Computed values

compound	space group	case	theory	RPA-corrected silicon vacancy formation energy [eV]
Nb2SiC	P63/mmc	neutral Si vacancy	r2SCAN with the RPA's correction	1.85